{"formula": "ordered Zr0.75Ti0.25Te2", "sg": "R-3m", "case": "2D form, layer count 2", "xc": "r²SCAN+SOC", "WF [eV]": 4.98}
{"formula": "(100) LaPtGe3 surface", "sg": "I4mm", "case": "film thickness 9.0 Å", "xc": "TM", "WF [eV]": 3.85}
{"formula": "(010) In3Se2S2 surface", "sg": "C2/m", "case": "film thickness 3.9 Å", "xc": "PBEsol", "WF [eV]": 5.40}
{"formula": "Pd2Ni", "case": "(001) slab, ≈12-Å-thick layer, film plane {110} in the underlying cubic frame, outermost Pd exchanged for Cu", "xc": "HSE06", "WF [eV]": 4.33}
{"formula": "K2AlF6", "case": "(10-10) slab, around 10 Å in thickness, indices relative to the ordered structure's axes, outermost K exchanged for Rb", "xc": "TM", "WF [eV]": 6.93}
{"formula": "(10-11) aluminum diboride surface", "sg": "P6/mmm", "case": "film thickness 14.2 Å", "xc": "optB88-vdW", "WF [eV]": 4.37}
{"formula": "(100) CaMgCu surface", "sg": "Pbcm", "case": "film thickness 17.1 Å", "xc": "HSEsol", "WF [eV]": 2.90}
{"formula": "(001) Ag2Te2Se surface", "sg": "C2/m", "case": "film thickness 17.1 Å", "xc": "HSE06", "WF [eV]": 5.60}
{"formula": "CaScCu2Ga2", "sg": "P-3m1", "case": "(11-20) surface, 4.3 Å film", "xc": "r2SCAN", "WF [eV]": 3.72}
{"formula": "(100) ZrPd2Au surface", "sg": "I4/mmm", "case": "film thickness 8.1 Å", "xc": "SCAN+rVV10", "WF [eV]": 4.41}
{"formula": "(100) Pt4ZnAl3 surface", "sg": "I4/mmm", "case": "film thickness 6.0 Å", "xc": "HSE06", "WF [eV]": 4.78}
{"formula": "MnAu2Zn", "case": "(110) slab, film thickness ~9 Å", "xc": "AM05", "WF [eV]": 4.51}
{"formula": "(110) ScZrN2 surface", "sg": "P4/mmm", "case": "film thickness 11.3 Å", "xc": "HSE06", "remark": "doubtful", "WF [eV]": 1.86}
{"formula": "(11-20) IrAg2CuAl4 surface", "sg": "P3m1", "case": "film thickness 6.3 Å", "xc": "r2SCAN", "remark": "doubtful: the cells may differ in a second way, such as a distortion that only some of them made, so their differences needn't come from the stated change", "WF [eV]": 4.64}
{"formula": "(11-20) BaAuGa2 surface", "sg": "R-3m", "case": "film thickness 8.8 Å", "xc": "PBEsol", "WF [eV]": 3.13}
{"formula": "(001) Ru2Si surface", "sg": "C2/m", "case": "film thickness 21.7 Å", "xc": "r2SCAN", "WF [eV]": 4.59}
{"formula": "(110) Mg4AgIn5 surface", "sg": "P4/mmm", "case": "film thickness 9.1 Å", "xc": "r2SCAN", "WF [eV]": 4.05}
{"formula": "ordered Zr0.5Ti0.5SSe", "case": "2D form", "xc": "PBEsol", "remark": "doubtful", "WF [eV]": 5.46}
{"formula": "SrPd2Si2", "case": "(100) slab, around 8 angstroms thick, outermost palladium swapped out for zinc", "xc": "HSE06", "WF [eV]": 3.79}
{"formula": "(10-10) Sc3RuAl3Sn2 surface", "sg": "P-62m", "case": "film thickness 18.0 Å", "xc": "vdW-DF-cx", "WF [eV]": 3.26}
{"formula": "(110) MgHfPtZn surface", "sg": "F-43m", "case": "film thickness 4.5 Å", "xc": "PBEsol", "WF [eV]": 4.14}
{"formula": "(100) WCo2Pt surface", "sg": "I-4m2", "case": "film thickness 3.7 Å", "xc": "PBEsol+SOC", "remark": "doubtful: the result may owe much to the strain of another method's geometry", "WF [eV]": 4.93}
{"formula": "Ti4IrCu", "case": "(110) film, about 8 Å thick, with Ag for the outermost Cu", "xc": "HSE06", "remark": "doubtful", "WF [eV]": 4.14}
{"formula": "silicon telluride", "case": "neutral Si vacancy (4-fold site) in a sheet, 30-atom supercell", "xc": "HSE06", "WF [eV]": 4.77}
{"formula": "(110) Ru4PdSi5 surface", "sg": "P4/mmm", "case": "film thickness 8.3 Å", "xc": "rMS-RPBEl", "WF [eV]": 4.79}
{"formula": "(100) ScRu2P2 surface", "sg": "I4/mmm", "case": "film thickness 7.9 Å", "xc": "LDA", "WF [eV]": 4.77}
{"formula": "(100) Ti2RuSi2 surface", "sg": "P4/mbm", "case": "film thickness 12.3 Å", "xc": "r2SCAN", "WF [eV]": 4.35}
{"formula": "(11-20) UPt surface", "sg": "R-3m", "case": "film thickness 7.1 Å", "xc": "PBEsol", "WF [eV]": 3.66}
{"formula": "BaNi2Si", "case": "(100) slab, around 10 angstroms thick, outermost barium swapped out for lanthanum", "xc": "HISS+SOC", "WF [eV]": 3.49}
{"formula": "(100) Sr2Ga3 surface", "sg": "Fdd2", "case": "film thickness 13.0 Å", "xc": "HSE06", "WF [eV]": 2.52}
{"formula": "(010) Fe5Ir surface", "sg": "Cmmm", "case": "film thickness 17.3 Å", "xc": "v2-sregTM", "WF [eV]": 3.88}
{"formula": "(010) NbWMo4 surface", "sg": "Cmm2", "case": "film thickness 8.9 Å", "xc": "HSE06", "WF [eV]": 4.66}